compound  space group  system  functional  result
hexagonal TlCoCl3  No. 194  neutral thallium antisite on the cobalt site (TlCo), 30 atoms per supercell, pure elements as reference  DFT-PBEsol  E_form 0.50 eV
Sc4AsSb2Bi  P2/m  neutral Bi-on-Sc antisite (next to 1 As, 2 Bi and 3 Sb), 32-atom cell  DFT-r2SCAN  D(E) averaged from about 0.4 eV below to about 0.4 eV above E_F 0.172 states/eV per atom